- Zr$_{5}$Bi (#65): PBEsol (remark: without LO-TO splitting) highest phonon wavenumber at q = 0 (without LO–TO splitting) 205 cm-1